{"formula": "palladium ditelluride/zinc oxide (000-1) Schottky junction", "xc": "r2SCAN", "interfacial energy [J/m2]": 1.05}
{"formula": "gallium oxide (0001) (R-3c) grown on silica(101) (P41212)", "xc": "r²SCAN+rVV10", "minimum atom–atom distance between film and substrate [Å]": 1.60, "interface dipole [eV]": -2.97}
{"formula": "silicon(111) (Fd-3m) covered by palladium tetrafluoride (110) (Fdd2)", "xc": "r²SCAN+rVV10 with HSE06 band edges", "valence band lineup (PdF4 measured from Si) [eV]": -1.40, "conduction band lineup (PdF4 measured from Si) [eV]": 0.44}
{"formula": "Mo0.25W0.75S2 on ZrSeS", "xc": "r²SCAN+rVV10 with HSE06 band edges", "remark": "this method failed a lab check: barrier for holes", "valence band lineup (ZrSeS measured from Mo0.25W0.75S2) [eV]": -0.250}
{"formula": "silver gallium sulfide (101) (I-42d) covered by copper aluminum diselenide (101) (I-42d), coincidence cell 3", "xc": "r²SCAN+rVV10", "remark": "this method missed its lab check", "valence band lineup (CuAlSe2 measured from AgGaS2) [eV]": 0.57, "conduction band lineup (CuAlSe2 measured from AgGaS2) [eV]": 0.52}
{"formula": "largely disordered Zn3Ti/hafnium silicate stack, with 2 interfacial O atoms per nm²", "xc": "r²SCAN with HSE06 band edges", "remark": "a learned potential made the glass; doubtful", "hole injection barrier [eV]": 4.652}
{"formula": "I-42d AgGaS2(110) on I-42d CdSiAs2(110)", "xc": "r²SCAN+rVV10 with dielectric-dependent hybrid r²SCAN band edges", "remark": "this method missed its lab check", "valence band lineup (AgGaS2 measured from CdSiAs2) [eV]": -1.03, "conduction band lineup (AgGaS2 measured from CdSiAs2) [eV]": 0.08}
{"formula": "CuAl on CdSe(10-10)", "xc": "r²SCAN with HSE06 band edges", "remark": "this method failed its lab check", "electron injection barrier [eV]": -0.24, "hole injection barrier [eV]": 1.66}
{"formula": "crystalline hafnium/hafnium oxide stack, with 7 interfacial O atoms per nm²", "xc": "r²SCAN with HSE06 band edges", "remark": "a learned potential made the glass; doubtful", "hole injection barrier [eV]": 4.325}
{"formula": "calcium metaniobate (100) (Pbcn) covered by zinc gallate (111) (Fd-3m)", "xc": "r²SCAN+rVV10 with HSE06 band edges", "valence band lineup (ZnGa2O4 measured from CaNb2O6) [eV]": 1.16, "conduction band lineup (ZnGa2O4 measured from CaNb2O6) [eV]": 0.30}
{"formula": "boron oxide (01−11) (trigonal boria type)–silver(111) interface", "xc": "r²SCAN+rVV10", "remark": "this method failed a lab check: a work of adhesion's change between two substrates", "ideal work of separation (W_sep) [J/m2]": 0.32, "effective work of adhesion min(W_sep, 2γ_metal) [J/m2]": 0.32, "equilibrium contact angle [deg]": 138}
{"formula": "Pd20Te7(01-12) (R-3) grown on magnesium heptaboride (010) (Imma)", "xc": "r²SCAN+rVV10", "minimum atom–atom distance between film and substrate [Å]": 2.07, "interface dipole [eV]": 0.88}
{"formula": "germanium telluride (11-20) (R3m) covered by tantalum diboride (10-11) (P6/mmm)", "xc": "r²SCAN+rVV10 with HSE06 band edges", "remark": "this method failed a lab check: a barrier's change between two metals on one substrate", "electron injection barrier [eV]": 0.67}
{"formula": "cobalt(100) (Fm-3m) grown on zinc selenide (100) (F-43m)", "xc": "r²SCAN+rVV10", "remark": "this method failed a lab check: work of separation", "separation work [J/m2]": 1.90}
{"formula": "titanium aluminide (110) (P4/mmm) grown on RbTmO2(0001) (R-3m)", "xc": "r²SCAN+rVV10", "remark": "this method failed a lab check: work of separation", "separation work [J/m2]": 0.32}
{"formula": "Ta0.6La0.4O2.1 on a gallium nitride substrate", "xc": "r²SCAN with hybrid band edges", "remark": "a learned potential made the glass", "valence band offset (barrier for holes) [eV]": 1.013}
{"formula": "lanthanum rhodate (110) (Pnma) grown on BaCu2O2(100) (I41/amd)", "xc": "r²SCAN+rVV10", "separation work [J/m2]": 1.59, "minimum atom–atom distance between film and substrate [Å]": 1.97, "interface dipole [eV]": 0.40}
{"formula": "calcium zirconate (100) (Pnma) grown on tungsten(110) (Im-3m)", "xc": "r²SCAN+rVV10", "remark": "an idealized interface; this method failed its lab check", "ion-relaxed inverse interfacial capacitance C_i⁻¹ [m²/F]": -0.8, "interface contribution to EOT (relaxed ions) [Å]": -0.3}
{"formula": "Al3Mg on amorphous SiO2", "xc": "r²SCAN with HSE06 band edges", "remark": "a learned potential made the glass; doubtful", "hole injection barrier [eV]": 5.768}
{"formula": "P42/mnm IrO2(100) on R-3m CsICl2(10-11)", "xc": "r²SCAN+rVV10 with HSE06 band edges", "remark": "this method failed a lab check: a barrier's change between two metals on one substrate", "electron injection barrier [eV]": 1.66, "hole injection barrier [eV]": 1.55}
{"formula": "trinickel silicide (111) (Pm-3m) grown on lanthanum copper oxyselenide (101) (P4/nmm)", "xc": "r²SCAN+rVV10", "minimum atom–atom distance between film and substrate [Å]": 1.94, "interface dipole [eV]": 1.41}
{"formula": "P_Si substitutional impurity at the interface between TiC(111) and 4H-SiC(0001)", "case": "3.05×10¹⁴ per cm²", "xc": "HSE06", "remark": "a lone dopant may differ; an idealized interface; the same calculation in r2SCAN failed its lab check on Si and Ge", "change in n-type Schottky barrier height (doped − undoped) [eV]": -0.39}
{"formula": "lanthanum antimonide (100) (Fm-3m) grown on hafnium oxide (11-1) (P21/c)", "xc": "r²SCAN+rVV10", "remark": "this method failed a lab check: work of separation", "separation work [J/m2]": 0.83}
{"formula": "I41/amd TaBO4(100) on P4mm BaTiO3(110)", "xc": "r²SCAN+rVV10 with HSE06 band edges", "valence band lineup (TaBO4 measured from BaTiO3) [eV]": 0.21, "conduction band lineup (TaBO4 measured from BaTiO3) [eV]": 2.22}